r²SCAN run on ScNiRuIn (F-43m) finished: minimum nickel–indium bond distance d_min = 2.73 Å, minimum scandium–nickel bond distance d_min = 2.73 Å, minimum scandium–ruthenium bond distance d_min = 2.73 Å
r²SCAN run on hexagonal Y3CoAl3Ge2 (P-62m, no. 189) finished: ρλ product along the least favorable axis = 36.5 ×10⁻¹⁶ Ω m²
r²SCAN+U run on monoclinic CuMgMn3O8 (C2/m, no. 12) finished: m(Cu) = -0.73 Bohr magnetons
r²SCAN run on Zr7Ru3 (P63mc) finished: L* = 82, color coordinate a* = -2, CIELAB b* = 1, CIELAB chroma C* = 2
r²SCAN+rVV10 run on triclinic C18H28MnN6O2S2 (P-1, no. 2) finished: Pugh's ductility index (B/G) = 2.30, longitudinal speed of sound = 3.66 km s⁻¹, transverse elastic wave velocity vt = 1.92 km s⁻¹, mean sound velocity vm = 2.15 km s⁻¹, θ_Debye = 300 K, minimum phonon thermal conductivity = 0.92 W/mK
r²SCAN+U run on cubic Sr2CuFeO6 (Fm-3m, no. 225) finished: E_f = -1.86 eV per atom
r²SCAN run on tetragonal V2MoAl (P4/mmm, no. 123) finished: modulus of the molybdenum nuclear quadrupole coupling e²Qq/h = 1.78 MHz, position of the highest-frequency peak in the molybdenum NQR spectrum = 0.533 MHz, aluminum electric field gradient (Vzz) = 1.26 ×10²¹ V/m², asymmetry parameter η of the Al EFG tensor = 0.00, modulus of the aluminum nuclear quadrupole coupling e²Qq/h = 4.45 MHz, position of the highest-frequency peak in the aluminum NQR spectrum = 1.34 MHz
r²SCAN+U run on monoclinic Sr2NpZrO6 (C2/m, no. 12) finished: minimum zirconium–oxygen bond distance d_min = 2.10 Å, minimum neptunium–oxygen bond distance d_min = 2.23 Å, minimum strontium–oxygen bond distance d_min = 2.50 Å